With HSE, we obtain for $\mathrm{W_{As}}$ in alpha-arsenic telluride (Wyckoff position 4i, 6-fold coordinated by Te, average bond length 2.87 Å) (remark: this charge state isn't settled) a distance from the W atom to its nearest neighbour, Te (charge +3) of 2.51 Å, a displacement of the W atom from the lattice site (charge +3) of 0.01 Å, a distance from the W atom to its nearest neighbour, Te (charge +2) of 2.66 Å, a displacement of the W atom from the lattice site (charge +2) of 0.14 Å, a distance from the W atom to its nearest neighbour, Te (charge +1) of 2.73 Å and a displacement of the W atom from the lattice site (charge +1) of 0.17 Å. With HSE, we obtain for $\mathrm{W_{Ge}}$ in α-germanium telluride (R3m, No. 160) (remark: this charge state isn't settled) a distance from the W atom to its nearest neighbour, Te (charge +1) of 2.80 Å, a displacement of the W atom from the lattice site (charge +1) of 0.30 Å, a distance from the W atom to its nearest neighbour, Ge (charge -2) of 2.64 Å and a displacement of the W atom from the lattice site (charge -2) of 0.68 Å.